Computed values

Q: What does PBEsol on rescaled r²SCAN geometries give for the C_i-O_i defect pair in Ru (space group #194) (supercell of 96 sites, pair distance 3.16 Å, 1 shared host neighbour, C with 6 and O with 4 neighbouring Ru) (remark: not checked against measurements; may not be converged with the cell's size)?
A: The binding energy (positive for attraction) is -0.168 eV.

Q: What does PBEsol on r²SCAN geometries give for Ta-site Ge in amorphous Ta₅₀C₂₅N₂₅ (avg. over sites) (remark: not checked against measurements; a learned potential made the glass; only 2 sites gave a value; sites were chosen for an easy hop of the host's atom)?
A: The Eb(solute–V_Ta), neighbouring pair, positive for attraction is -0.39 eV, the energy barrier for hopping into an adjacent Ta vacancy is 0.10 eV and the vacancy-assisted diffusion activation energy measured from the Ta self-diffusion value (difference of migration barriers, less the binding to the vacancy) is -0.49 eV.

Task: estimate the rev-vdW-DF2 result for Rh substituting for one Mo atom at a depth of 1.2 Å in Si-terminated hexagonal MoSi₂(10-11) (remark: this method missed its lab check on pure metals).
Answer: substitution energy of Rh for Mo relative to bulk Rh and bulk Mo -0.36 eV and impurity segregation energy, E(this site) − E(same site type 4.6 Å deep) -0.72 eV

Task: estimate the r²SCAN on r²SCAN+rVV10 geometries result for a surface In atom (bonded to 3 As, and to 2 O of the adsorbate; 2.4 Å below the adsorbate-free surface's top heavy atom) beside intact adsorbed RuO4 on clean (110) surface of In₀.₅Ga₀.₅As (0.69 nm⁻² coverage) (remark: the alloy is an ordered stand-in; a bond of the surface opens).
Answer: Bader charge on In in the ground state 1.17 e and Bader atomic charge q(In) in the core-hole final state, hole charge counted 1.34 e

Task: estimate the r²SCAN+rVV10 result for the reaction Ge-S + NH3 → Ge-NH2 + H-S of one molecule with one Ge-S bond in GeS₂ (amorphous) (in the reactant complex for cleavage of one typical Ge–S bond (length 2.23 Å, Ge–S–Ge angle 109°, Ge center bound to 4 S, departing S to 2 Ge)) (remark: a learned potential made the glass).
Answer: d(Ge–S) between the attacked and leaving atoms 2.38 Å, distance of the molecule's nitrogen atom from the attacked germanium atom 2.05 Å, distance between the attacking molecule's nitrogen and the transferring hydrogen 1.02 Å and r(leaving S···transferred H) 2.61 Å

Q: What does r²SCAN on r²SCAN+rVV10 geometries give for a Ti atom (in C9H17N2O3Ti; bonded to 2 N and C, and to O of the surface) of the adsorbed product of the step O-Ti(C5H5)(NMe2)2* + O3 → O-Ti(NMe2)2(C5H5O3)* (earlier: TiCp(NMe2)3 binds at O-H and loses NMe2 as HNMe2) on α-cristobalite SiO₂ (101) with silanol number αOH = 4.9 nm⁻² (single silanols) (0.61 nm⁻² coverage) (remark: the product may have lower forms)?
A: The Bader charge on Ti in the ground state is 2.02 e, the Bader atomic charge q(Ti) in the core-hole final state, hole charge counted is 1.74 e and the adsorbate's uptake of Bader electrons in response to core ionisation (overstates the charge transfer) is 0.25.

Q: What does optB88-vdW//rev-vdW-DF2 give for Al(C₂H₅)₃ on RuAl(100), Al termination, precovered with 3.1 (Cp) per nm² (slab area 1.61 × 10⁻¹⁴ cm² per cell) (remark: the same calculation in rev-vdW-DF2 missed its lab check on clean surfaces; the clean surface's cell may differ in width; it binds differently on the clean surface)?
A: The change in adsorption energy relative to the clean surface (positive = weaker binding) is 0.60 eV.

Q: What does r²SCAN on r²SCAN+rVV10 geometries give for a free-standing (-111) slab of monoclinic (P21/c) Hf₀.₅Zr₀.₅O₂ with 6 cation layers (alternating Hf/Zr cation planes, unpassivated, 1 Be_Hf + 1 V_O per 44 Å² surface cell, dopants in the subsurface (second) cation layer) (remark: not checked against measurements; includes a move of the O vacancy to the surface)?
A: The solution energy per Be from wurtzite-type (B4) BeO, precipitating monoclinic HfO₂ is 2.530 eV per Be and the vacuum-level step change ΔΔE_vac (doped minus undoped, dopant side minus opposite side) is -0.27 eV.

Task: estimate the DFT (r2SCAN) result for an O atom (bonded to 4 Zn; 2.77 Å from the defect) at an O vacancy (charge 0; the missing O was bonded to 4 Zn; nearest metals Zn at 1.6 Å, Zn at 1.7 Å, Zn at 1.9 Å, Zn at 2.4 Å and Zn at 3.1 Å) in amorphous Ga-Zn oxide (Ga:Zn = 1:5) (remark: not checked against measurements; a learned potential made the glass; with the core hole its sign may differ).
Answer: ΔEB(O 1s, initial state) with respect to the pristine-film O average 0.01 eV and change in the atom's initial-state O 1s binding energy on introducing the defect 0.15 eV

Task: estimate the r²SCAN on r²SCAN+rVV10 geometries result for a Si atom (in C3H9Si; bonded to 3 C, and to O of the surface) of the adsorbed product of the step SiMe3(NMe2) → SiMe3* + NMe2* on W(110) with half a monolayer of O adsorbed at three-fold hollows in a (2×1) pattern (0.88 nm⁻² coverage) (remark: the product may have lower forms).
Answer: Bader charge on Si in the ground state 2.88 e, Bader atomic charge q(Si) in the core-hole final state, hole charge counted 2.17 e and adsorbate's uptake of Bader electrons in response to core ionisation (overstates the charge transfer) 0.47

Q: What does r²SCAN on r²SCAN+rVV10 geometries give for a slab model of the orthorhombic Pca21 Hf₀.₅Zr₀.₅O₂ (101) surface (free-standing, 8 cation layers) (polar axis along c, alternating Hf and Zr planes, 1 HCl adsorbed per 37 Å² surface cell on each side) (remark: not checked against measurements; includes the effect of the field from its faces' net charge; the bare film is only metastable; it may have no barrier to the lower form; only metastable)?
A: The binding energy per adsorbed HCl relative to the pristine film (negative for favorable binding) is -2.690 eV.

Q: What does DFT (r2SCAN) give for the N–Si complex (N_O–Si_Al) in theta-Al₂O₃ (ground-state structure at each charge state q) (remark: the pair may not be bound; one charge would lose its carrier to a band; not checked against measurements)?
A: The (2+/+) defect level above the top of the valence band is -0.57 eV, the rate of change with pressure of ET − EV for the (+2/+1) level is -14 meV/GPa and the pressure coefficient of EC − ε(+2/+1) is 59 meV/GPa.

Task: estimate the ωB97X-D3(BJ) result for gaseous MoO(N(SiH3)2)(acac)2(OH) (acac: acetylacetonate).
Answer: dipole moment 7.04 D

Task: estimate the r²SCAN+rVV10 result for Ca/Sn co-substituted GaN in the layered hexagonal phase, kept flat, with cation-site fractions of 25% and 25%, respectively (fully relaxed, single Ga₂₄Ca₁₂Sn₁₂N₄₈ SQS) (remark: not checked against measurements).
Answer: a lattice parameter 3.588 Å and c-axis length 4.707 Å

Q: What does PBE0-D3(BJ) on r²SCAN+rVV10 geometries give for the reaction Ge-Se + HF → Ge-F + H-Se of one molecule with one Ge-Se bond in GeSe₂ (amorphous) (one bond chosen as representative, 2.37 Å long, coordination 4 Se at the attacked Ge and 2 Ge at the leaving Se, angle at that Se 98°) (remark: barely checked against measurements; a learned potential made the glass; probably about 0.2 eV too low, to judge by coupled cluster on molecules; the highest of 2 saddles)?
A: The energy of the transition state with respect to the separated reactants (free molecule and glass) is 1.19 eV and the barrier height from the molecule's lowest-energy configuration adjacent to the bond is 1.53 eV.

Q: What does HISS give for Ga vacancy near the pseudomorphic Al₀.₂₅Ga₀.₇₅N/GaN(0001) interface (distance 4.2 Å into the Al₀.₂₅Ga₀.₇₅N from interface 1, Ga-face GaN(0001) against Al₀.₂₅Ga₀.₇₅N, site coordinated by 4 N) (remark: one site in one model; a metastable level in HSE06; the defect moves or rebonds away from this site; a broken-symmetry spin state; the same calculation in HSE06 missed its lab check)?
A: The defect transition level (+2/+1) above EV of GaN is 0.39 eV.

Q: What does r²SCAN+rVV10 give for a free-standing (-111) slab of monoclinic (P21/c) Hf₀.₅Zr₀.₅O₂ with 6 cation layers (Hf and Zr in alternate planes, bare, doped with 1 Y for Hf and 1 interstitial H per 44 Å² cell, dopants in the second cation layer) (remark: not checked against measurements)?
A: The incorporation energy of Y from bixbyite Y₂O₃ and H₂O, with monoclinic HfO₂ as by-product is 0.023 eV per Y and the vacuum-level step change ΔΔE_vac (doped minus undoped, dopant side minus opposite side) is 0.08 eV.

Q: What does hybrid DFT (HSE06) give for the C–S complex (C_Ge–S_Ge) in Ge (ground-state structure at each charge state q)?
A: The relaxation volume of the defect with charge 0 is -18.2 Å³, the slope of the defect formation energy versus biaxial strain in the (001) plane (tensile positive) for charge state 0 is 107 meV/%, the minimum ∂E_form/∂ε over orientations, uniaxial tension along [110] with lateral relaxation, charge state 0 is -16 meV/% and the strain sensitivity of the defect formation energy under [110] uniaxial tensile stress, signed maximum over orientations (q = 0) is 121 meV/%.

Q: What does LAK on r²SCAN geometries give for an O atom (bonded to 1 Ga and 2 Zn; to 2 Ga and 2 Zn without the defect; 2.89 Å from the defect) at interstitial H (charge -1; as a hydroxyl; nearest metals Ga at 2.2 Å, Ga at 2.7 Å, Ga at 2.7 Å, Ga at 2.8 Å and In at 3.0 Å) in amorphous In-Ga-Zn oxide (In:Ga:Zn = 1:4:1) (remark: such values missed their lab check; a learned potential made the glass; metals trap two of the electrons, and in HSE06 such forms are almost never as stable as charge +1; includes a lasting rearrangement of the glass)?
A: The ¹⁷O QCC (C_Q) is 4.54 MHz.

Q: What does DFT (r2SCAN) give for an N vacancy near the interface of SiO₂ on the polar faces of GaN (1.3 Å deep in GaN, interface 1, Ga-face (0001) GaN/SiO₂) (remark: one site in one model; the defect moves or rebonds away from this site; includes a wider rearrangement of the stack; an unsure charge correction; the same calculation in HSE06 missed its lab check)?
A: The defect transition level (+3/+1) above EV of GaN is 1.54 eV.

Q: What does PBE0-D3(BJ)//ωB97X-D3(BJ) give for the gas-phase dissociative electron attachment e⁻ + La(NH2)(OEt)2 → La(OEt)2 + NH2⁻ (remark: not checked against measurements)?
A: The thermochemical onset at 0 K is 3.16 eV.

Q: What does rev-vdW-DF2 give for Cp adsorbed on Ni/Si-terminated NiSi(111) precovered with 10.4 O per nm² (1.16 nm² cell) (remark: the layer has a lower arrangement that the search missed; the search may have missed a lower arrangement of the layer; may include a further rebuilding of the surface)?
A: The shortest adsorbate-to-substrate C–Si bond distance is 1.92 Å and the maximum C-C bond length within the adsorbate is 1.55 Å.

Task: estimate the DLPNO-CCSD(T)/CBS//B3LYP-D4 plus ωB97M-V/SMD solvation result for the aqueous cleavage of the Si-O bond of Si(CH3)(OH)2-OSiH3 (a cluster model of a low-k organosilicate) by HF with H3O⁺ (3 further explicit waters, etchant at 1 mol/L, its parts already together, associative path) (remark: this method missed its lab check).
Answer: Gibbs free energy of the reactant complex relative to the separated reactants at 25 °C 26.0 kJ/mol

Task: estimate the r²SCAN+rVV10 result for the reaction In-O + H2 → In-H + H-O of one molecule with one In-O bond in InGaZnO₄ (amorphous) (representative In–O bond of 2.19 Å, attacked In 6-coordinated by O, leaving O bonded to 4 In at 108°, 112° and 139° to the bond, product state) (remark: a learned potential made the glass; other bonds change too; reducing the cations instead may be far more favourable).
Answer: d(In–O) between the attacked and leaving atoms 3.05 Å, interatomic distance from the attacked In center to the attacking H of the reacting molecule 1.75 Å, distance d(H–H) between the molecule's attacking atom and the atom being transferred 1.29 Å and r(leaving O···transferred H) 1.00 Å

Q: What does r²SCAN+rVV10//rev-vdW-DF2 give for the reaction N(CH3)2* → CH3N* + CH3* on Al-terminated D023-ZrAl3(110) (remark: not checked against measurements)?
A: The reaction energy relative to isolated adsorbed species, without coadsorbate interactions is -0.07 eV.

Q: What does optB86b-vdW on r²SCAN geometries give for a Ca-on-Mo substitution in MoP (space group #187) (element-rich limits at μi = μi(pure element) or where a vacancy formation energy reaches zero, other compounds neglected) (remark: not checked against measurements)?
A: The solution energy of Ca under Mo-rich conditions, relative to bulk Ca is 1.35 eV and the solution energy of Ca under P-rich conditions, relative to bulk Ca is -0.02 eV.

Task: estimate the LAK on r²SCAN geometries result for an In atom (bonded to 5 O; to 6 O without the defect; 2.31 Å from the defect) at an O vacancy (charge 0; the missing O was bonded to 2 In and 1 Ga; nearest metals Ga at 1.5 Å, In at 1.6 Å, In at 2.3 Å, In at 3.2 Å and In at 3.5 Å) in amorphous In-Ga-Zn oxide (In:Ga:Zn = 10:1:1) (remark: such values missed their lab check, which had only other elements; a learned potential made the glass).
Answer: ¹¹⁵In C_Q 226 MHz

Q: What does BEEF-vdW on rev-vdW-DF2 geometries give for an ordered monolayer of the carboxylic acid C3H6O2 (R-COOH → RCOO* + H*, R = ethyl, H* on a surface anion) on bare TiO₂(110) in the rutile structure (2-molecule cell, 5.23 molecules/nm²) (remark: not checked against measurements; sensitive to the slab's thickness; not every molecule is bonded to the surface; protons moved, so the layer isn't quite the equation's product)?
A: The reaction energy per molecule relative to the uncoated surface and gas-phase molecules (negative = favorable) is -1.10 eV.

Task: estimate the r²SCAN ΔSCF on r²SCAN+rVV10 geometries result for a surface Co atom (bonded to 9 Co, and to Mg of the adsorbate; 0.1 Å below the adsorbate-free surface's top heavy atom; one of 3 alike) beside intact adsorbed MgCp2 on clean Co(0001) surface (1.19 nm⁻² coverage) (remark: its lab check passed, but had no case like this; partly dissociated, with a bond stretched by over 18%; its calibration, in a metal, may not carry over; at best metastable, as a reacted form is lower; about the mean of a spin-split line).
Answer: BE(Co 2p3/2) relative to the Fermi edge with single-line experimental calibration 778.35 eV

Q: What does ωB97M-V//ωB97X-D3(BJ) give for the gas-phase ion-pair formation e⁻ + SbMe2Ph → SbMe2⁺ + Ph⁻ + e⁻ (remark: not checked against measurements)?
A: The thermochemical onset at 0 K is 9.32 eV.

Task: estimate the DFT (r2SCAN) result for an O atom (bonded to 1 Ga and 2 Zn; 3.95 Å from the defect) at an O vacancy (charge 0; the missing O was bonded to 3 Ga; nearest metals Ga at 1.5 Å, Ga at 1.6 Å, Ga at 2.8 Å, Ga at 3.1 Å and Ga at 3.7 Å) in amorphous Ga-Zn oxide (Ga:Zn = 5:1) (remark: not checked against measurements; a learned potential made the glass; with the core hole its sign may differ).
Answer: ΔEB(O 1s, initial state) with respect to the pristine-film O average -0.27 eV and change in the atom's initial-state O 1s binding energy on introducing the defect 0.01 eV

Q: What does DFT (r2SCAN) give for Cd migration by the vacancy mechanism in RuSi (space group Pm-3m) (on Si's site, paired with a vacancy of Si)?
A: The Bader charge of Cd in the lowest-energy configuration is 0.36 e, the local magnetic moment on Cd in the most stable configuration is 0 Bohr magnetons, the ΔV_rel (ground state) is 1.5 Å³, the d_min(Cd-Ru) in the lowest-energy configuration is 2.61 Å and the d_min(Cd-Si) in the lowest-energy configuration is 2.91 Å.